Calculated properties

trigonal AlInSb2 (P3m1, no. 156) by TASK => hole conductivity effective mass (directional harmonic mean) 0.192 m_e
tetragonal SnTi3S8 (P-4m2, no. 115) by PBE => cell volume per atom 19.5 Å³/atom